| Crystal | Symmetry | System | Theory | Electron DOS effective mass (G0W0) [m_e] |
|---|---|---|---|---|
| IrSbS | Pca21 | start: r²SCAN, carriers: electrons | G0W0 from r2SCAN, with spin-orbit coupling where it matters, at 300 K | 0.58 |
| ordered Hg0.25Zn0.75Te | Pmn2_1, no. 31 | start: r²SCAN, carriers: electrons | G0W0 from r2SCAN, with spin-orbit coupling where it matters, at 300 K | 0.10 |